DFT results

compound & space group & case & functional & remark & result \\
\hline
beta-Si3N4 & P63/m & Os on Si's site, net spin 1 μB at charge -1 and 0 μB at charge -2, in a metastable form at charge -2 & HSE06 & one charge is never the lowest (negative U); a lower electronic state was found; such values missed their lab check & reorganisation energy λ for q = -1, starting at the q = -2 equilibrium geometry 0.79 eV; Huang–Rhys factor on the q = -1 potential energy surface, starting from the q = -2 structure 21; effective phonon energy ħΩ in charge state -1, along the -1/-2 configuration coordinate 30 meV; reorganisation energy λ for q = -2, starting at the q = -1 equilibrium geometry 0.74 eV; Huang–Rhys factor on the q = -2 potential energy surface, starting from the q = -1 structure 20; effective phonon energy ħΩ in charge state -2, along the -1/-2 configuration coordinate 30 meV \\
single gas-phase pair of neutral Be and In atoms & - & lowest electronic state obtained, classical binary collision, repulsive part of the potential only, energy in the centre-of-mass frame & scalar-relativistic r²SCAN & not checked against measurements & momentum-transport cross section for collisions at 100 eV 2.42 Å²; momentum-transport cross section for collisions at 300 eV 1.33 Å²; momentum-transport cross section for collisions at 1000 eV 0.579 Å²; momentum-transport cross section for collisions at 3000 eV 0.241 Å² \\
the gas-phase dissociative ionization e⁻ + BCl(OiPr) → B(OiPr) + Cl⁺ + 2 e⁻ & - & - & ωB97M-V//ωB97X-D3(BJ) & not checked against measurements & 0 K thermochemical threshold energy 16.02 eV \\
amorphous Al$_2$O$_3$ with 7.2 OH/nm² & - & reaction O-H* + WCl5 → O-WCl4* + HCl, A = 1.11 nm² per cell & HSE06-D3(BJ)//r²SCAN+rVV10 & not checked against measurements; one patch of a glass that a learned potential made; the slab has a lower form & reaction energy with the products still adsorbed, referenced to the separated reactants -2.36 eV; ΔE$_{rxn}$ (separated reactants → separated products) -1.86 eV; energy required to desorb the gaseous product 0.50 eV \\
S at the (11-21)[1-100] symmetric tilt grain boundary in hcp Ru & - & solute in place of Ru, solute density per area 1.19 nm⁻² & r2SCAN & - & shortest S-Ru contact 2.38 Å; net Bader charge of the S solute atom -0.58 e; dilation normal to the GB plane relative to the clean GB -0.01 Å \\
wurtzite GaN & P63mc & La on Ga's site, neutral, 1e20 defects/cm³, averaged over directions & PBEsol (partly with r²SCAN force constants) + T-matrix and Boltzmann transport & the same calculation in r2SCAN missed its lab check; from a small supercell, whose images affect the defect strongly & lattice thermal conductivity at 300 K with defect scattering from the mass difference only 138 W m-1 K-1; LTC at 300 K with the defect modelled solely by changes in interatomic force constants 104 W m-1 K-1 \\
*Al(Me-amd)I → *AlI + *Me-amd on NiAl(110) (Al/Ni termination) & - & Me-amd: N,N'-dimethylacetamidinate & harmonic transition-state theory on RPBE//rev-vdW-DF2 & only an estimate, as no saddle converged & 200 °C forward rate constant, log10(k/s⁻¹) 3.8; 300 °C forward rate constant, log10(k/s⁻¹) 5.1; 400 °C forward rate constant, log10(k/s⁻¹) 6.1; log10 of the reverse rate coefficient in s⁻¹ per surface site at 300 °C, for unit coverages of the reacting species 9.3 \\
amorphous Ga$_2$O$_3$ & - & H atom (neighbours Ga at 1.71 Å (which has 3 O), Ga at 1.74 Å (4 O); nearest O at 2.50 and 2.58 Å) at an O vacancy holding one H (charge 0; as H on metal; the missing O was bonded to 3 Ga; nearest metals Ga at 1.8 Å, Ga at 1.8 Å, Ga at 1.9 Å, Ga at 3.1 Å and Ga at 3.7 Å) & HSE06 on r²SCAN geometries & a learned potential made the glass; this form is never the stable one in HSE06 & s-channel spin population in the atom's projector augmented-wave sphere 0.000 electrons \\
vacuum-separated Hf$_{0.5}$Zr$_{0.5}$O$_2$ (100) slab containing 8 cation planes and constructed from the tetragonal structure (space group P42/nmc) & - & planes indexed in a 3.6 × 3.6 × 5.2 Å lattice, alternating hafnium and zirconium planes, 2 F replacing oxygen at each of 1 site(s) per 37 Å² per face & one-shot HSE06 on r²SCAN+rVV10 orbitals and geometries & not checked against measurements; it may have no barrier to the lower form; rough, as the bare film leaves this phase; only metastable & reaction energy ΔE$_r$ of the pristine film with HF, releasing H$_2$O, per O replaced by 2 F (negative if favourable) -2.217 eV \\
amorphous InGaZnO$_4$ generated with a cooling rate of 3 K/ps & - & O atom (bonded to 3 Ga and 1 Zn; 3.45 Å from the defect) at an O vacancy holding one H (charge -1; as H on metal; the missing O was bonded to 2 In and 1 Ga; nearest metals Ga at 1.7 Å, In at 1.8 Å, In at 2.2 Å, Ga at 3.3 Å and Zn at 3.5 Å) & HSE06 on r²SCAN geometries & such values missed their lab check; a learned potential made the glass; it may ionize in a larger cell; metals trap two of the electrons, and in HSE06 such forms are almost never as stable as charge +1 & ¹⁷O QCC (C_Q) 2.24 MHz \\
WSCl$_3$ + Cl⁻ channel of DEA to gaseous WSCl$_4$ & - & - & CCSD(T)//ωB97X-D3(BJ) & not checked against measurements; some of this molecule's thresholds have a large triples correction & 0 K thermochemical threshold energy -0.63 eV \\
bare Ta(110) surface & - & surface Ta atom (bonded to 10 Ta, and to 2 C and Ru of the adsorbate; 0.1 Å above the adsorbate-free surface's top heavy atom) beside the adsorbed product of the step Ru(dmbd)(CO)3 → Ru(dmbd)(CO)2* + CO* (dmbd = 2,3-dimethylbutadiene), surface coverage 0.81 nm⁻² & r²SCAN ΔSCF on r²SCAN+rVV10 geometries & its lab check passed, but had no case like this; the product may have lower forms & Ta 4f7/2 core-level binding energy (CLBE, Fermi-level reference, aligned to one measured peak) 22.33 eV; Ta 4f7/2 core-level shift with respect to the substrate line 0.76 eV; initial-state part of BE(Ta 4f7/2) − BE(substrate Ta 4f7/2) 0.60 eV; Ta 4f7/2 core-level shift from the substrate line (final-state part only) 0.16 eV \\
cleavage of hydrogen from surface-bound CH$_3$CH$_2$CH$_2$CH, with CH$_3$CH$_2$CH$_2$C and H both staying adsorbed, on Mo$_3$Si(110) terminated by silicon & - & - & RPBE//rev-vdW-DF2 & not checked against measurements & ΔE$_{rxn}$ (species adsorbed separately) 0.35 eV \\
an isolated pair of neutral Hg and Pb atoms & - & lowest electronic state found, relative to the separate atoms & scalar-relativistic ωB97M-V & not checked against measurements & E$_{int}$ at R = 0.45 Å 8448.0 eV; E$_{int}$ at R = 0.5 Å 5907.6 eV; E$_{int}$ at R = 0.6 Å 3148.1 eV; E$_{int}$ at R = 0.7 Å 1801.7 eV; E$_{int}$ at R = 0.8 Å 1071.2 eV; E$_{int}$ at R = 0.9 Å 658.7 eV \\
Al$_7$ScN$_8$ & Cm, #8 & $\mathrm{Si_{N}}$, alloy with ordered site occupancy, 2a crystallographic site with 4 adjacent aluminum atoms, 1.94 Å away on average & DD-RSH-CAM & a charge may not be stable; an unsure finite-size correction; the carriers may be the host's own; this method missed its lab check & (7+/5+) defect level above the top of the valence band 0.23 eV; (7+/5+) defect level below the bottom of the conduction band 5.78 eV \\
Re on Mo's site in free-standing monolayer MoS2 (2H) under 2% biaxial tension & - & - & r²SCAN+rVV10 & depends on the cell's size; a lower bound, as the guest's own compounds aren't counted; not checked against measurements & formation energy of the neutral defect (Mo-rich, Re from hcp Re) 1.79 eV; formation energy of the neutral defect (S-rich, Re from hcp Re) -0.95 eV \\
a shorted capacitor of wurtzite Al0.67Sc0.33N (0001) between Ta(111) electrodes & - & 8 cation planes thick, ordered alloy with zigzag chains of the rarer cation, bcc Ta strained to fit the film, single domain & r²SCAN+rVV10 & not checked against measurements; the electrode is strained by up to 5.3%; an electrode reconstructed; an interface reacted & out-of-plane polarization at the film center normalized to the bulk value 97 % \\
amorphous SiO$_2$ with 4.1 OH/nm² & - & reaction O-H* + MoO2Br2 → O-MoO2Br* + HBr at a full inhibitor layer of bis(dimethylamino)dimethylsilane (bound by SiMe2(NMe2)2 + H* → SiC4H12N* + C2H7N; 2.1 per nm²), less one molecule per cell,, at a gas pressure of 10 Pa, in a 1.45 nm² simulation cell & transition-state theory on HSE06-D3(BJ)//r²SCAN+rVV10 & not checked against measurements; a higher saddle may lie on the way; an unconfirmed saddle; one patch of a glass that a learned potential made; the reference layer relaxed to a lower form; the slab has a lower form; with estimated vibrations & Arrhenius activation energy for reaction from the adsorbed state (400 °C) 0.73 eV; log10 of the forward rate constant from the adsorbed state (s⁻¹) at 400 °C 7.5; log10 k$_r$ (reverse reaction, k$_r$ in s⁻¹) at 400 °C 10.0; log10 of the reaction probability per impingement at T = 400 °C -4.5 \\
AlN & - & $\mathrm{Va_{N}}$–$\mathrm{Mg_{Al}}$ center, lowest formation energy configuration for each q & HSE06 & not checked against measurements & ΔE$_f$ (q = 0) at a hydrostatic volume change ΔV/V$_0$ = -1.5% 48 meV; ΔE$_f$ (q = 0) at a hydrostatic volume change ΔV/V$_0$ = +1.5% -58 meV; E$_{form}$(ε$_{biax}$ = -2%) − E$_{form}$(ε$_{biax}$ = 0), (001) plane, q = 0 102 meV; E$_{form}$(ε$_{biax}$ = +2%) − E$_{form}$(ε$_{biax}$ = 0), (001) plane, q = 0 -182 meV; formation energy at -1% strain under [100] uniaxial stress relative to the unstrained crystal, charge state 0, energetically most favourable orientation 17 meV; formation energy at +1% strain under [100] uniaxial stress relative to the unstrained crystal, charge state 0, energetically most favourable orientation -31 meV \\
an isolated pair of neutral Ag and In atoms & - & lowest electronic state found, classical scattering by the repulsive part of the potential, by centre-of-mass energy & scalar-relativistic r²SCAN & not checked against measurements & momentum-transport cross section for collisions at 100 eV 5.38 Å²; momentum-transport cross section for collisions at 300 eV 3.48 Å²; momentum-transport cross section for collisions at 1000 eV 1.94 Å²; momentum-transport cross section for collisions at 3000 eV 1.06 Å² \\
amorphous TiO$_2$ with 4.1 OH/nm² & - & reaction O-H* + MoCl5 → O-MoCl4* + HCl at a full inhibitor layer of ethanol (bound by EtOH + OH* → C2H5O* + H2O; 4.1 per nm²), less one molecule per cell,, at a gas pressure of 10 Pa, in a 1.46 nm² simulation cell & transition-state theory on r²SCAN+rVV10 & not checked against measurements; from a constrained structure, not a true saddle; one patch of a glass that a learned potential made; other bonds change too; the products lie above the transition state; with estimated vibrations & log10 of the net rate per site in s⁻¹ at 250 °C, for this reaction in the absence of competing ones 1.7; log10 of the net rate per site in s⁻¹ at 400 °C, for this reaction in the absence of competing ones 1.1; log10 of the net rate per site in s⁻¹ at 550 °C, for this reaction in the absence of competing ones 0.6 \\
monoclinic HfO2 & P21/c & Fe on Hf's site, charge -2, spin 2, about C1 symmetry, nucleus: O with 2 Hf at 1.96 to 2.05 Å and 1 Fe at 2.09 Å, 2.09 Å from the atom with the most spin & r²SCAN on HSE06 geometries & in a test radical the isotropic part was over 25% off the all-electron value & ¹⁷O isotropic hyperfine coupling constant -12.1 MHz; ¹⁷O axial hyperfine parameter b with A∥ = a + 2b -1.99 MHz \\
bare TiN(100) surface versus an amorphous Al$_2$O$_3$ surface with 7.2 OH per nm² & - & initial uptake of MoOCl4 after the inhibitor acetic acid (100 Pa; a layer with a one-molecule gap in each cell wherever it stays), partial pressure of the precursor: 10 Pa & transition-state theory on rev-vdW-DF2//r²SCAN+rVV10 (no better than guessing on published processes) & this method missed its lab check on sticking probabilities; first steps on ideal surfaces, not a film's selectivity; one patch of a glass that a learned potential made; the slab has a lower form; this approach missed its lab check on selectivity; uptake on TiN(100) is rough & log₁₀(r(TiN(100))/r(Al$_2$O$_3$)), T = 250 °C 13.3 \\
Pd$_2$MgCa$_2$ & Immm, #71 & - & HSE06 & not checked against measurements & (ρ₀λ)_a, constant mean free path 12.6 ×10⁻¹⁶ Ω m²; ρλ along the b axis at constant λ 14.3 ×10⁻¹⁶ Ω m²; ρ₀λ product along c (constant mean free path approximation) 16.5 ×10⁻¹⁶ Ω m²; ρλ averaged over directions at constant λ 14.3 ×10⁻¹⁶ Ω m² \\
gas-phase dissociation Hf(NMe2)(OEt) → Hf(NMe2) + OEt & - & - & PBE0-D3(BJ)//ωB97X-D3(BJ) & not checked against measurements; a structure keeps a stray imaginary mode & BDE(0 K) 4.95 eV \\
an O vacancy with added H near the interface of amorphous HfO2 on amorphous InGaZn4O7 & - & 5.4 Å into the amorphous HfO2 from interface 1 & HISS & one site in one model; the defect moves or rebonds away from this site; a lower structure may be missing; the passivant doesn't stay bonded at the defect; not checked against measurements & binding energy with respect to atomic H (positive = exothermic binding) at E$_F$ = E$_V$ of amorphous InGaZn$_4$O$_7$ 6.59 eV; energy released on binding a free H atom, with the Fermi level at mid-gap of amorphous InGaZn$_4$O$_7$ 4.90 eV; dissociation energy for release of a free H atom, E$_F$ = E$_{CBM}$ of a-InGaZn$_4$O$_7$ 3.20 eV \\
monoclinic ZrO$_2$ & - & $\mathrm{H_{i}}$–$\mathrm{La_{Zr}}$ center, defect charge 0, C1 point symmetry & RPBE at r²SCAN's lattice & the structure may be metastable in r2SCAN & H-O bond distance at the defect site 0.993 Å; H···O distance from the defect H atom to the nearest acceptor it points toward 1.745 Å \\
gas-phase dissociative ionization e⁻ + Sn(OH)(OiPr) → Sn(OiPr) + OH⁺ + 2 e⁻ & - & - & r²SCAN-D4//ωB97X-D3(BJ) & not checked against measurements & 0 K thermochemical threshold energy 17.03 eV \\
organosilicate glass (SiCOH) with one methyl group to three Si (modelled as Si30C10O55H30) & - & one Kr atom, at one cell's lowest site, centred 2.62 Å from the nearest atom of the undisturbed glass, closest contact Kr to H 2.92 Å & r²SCAN on r²SCAN+rVV10 geometries & not checked against measurements; the glass is a bond-switching model & ΔE$_{sol}$ (free gas → dissolved state, negative if exothermic) -0.04 eV \\
AlRu & Pm-3m, #221 & nitrogen trapped by the ruthenium vacancy, N coordinated by 2 Al and 3 Ru, vacancy formation energy included, N referenced to N$_2$ gas and removed Ru to elemental Ru & RPBE on rescaled r²SCAN geometries & not checked against measurements & solution energy without ZPE correction 2.27 eV; E$_{sol}$ incl. r2SCAN ZPE 2.31 eV \\
bare Cu(111) & - & surface Cu atom (bonded to 9 Cu, and to F of the adsorbate; level with the adsorbate-free surface's top heavy atom; one of 7 alike) beside reacted BrF3 (split into Br (on Cu) and 3 × F (on Cu)), coverage 1.14 per nm² & RPBE ΔSCF on r²SCAN+rVV10 geometries & its lab check passed, but had no case like this; other products may be lower & Cu 2p3/2 core-level binding energy (CLBE, Fermi-level reference, aligned to one measured peak) 932.38 eV; Cu 2p3/2 core-level shift with respect to the substrate line -0.43 eV \\
amorphous mixed oxide of indium, gallium and zinc in the atomic proportions 1:1:2 & - & Ga atom (bonded to 4 O; 3.20 Å from the defect) at interstitial H (charge -1; as a hydroxyl; nearest metals Zn at 2.4 Å, Ga at 2.6 Å, Ga at 2.7 Å, Zn at 3.0 Å and Ga at 3.0 Å) & r2SCAN & such values missed their lab check; a learned potential made the glass; metals trap two of the electrons, and in HSE06 such forms are almost never as stable as charge +1 & gallium-71 quadrupolar coupling C_Q 14.4 MHz; asymmetry η$_Q$ of the quadrupole coupling tensor 0.37 \\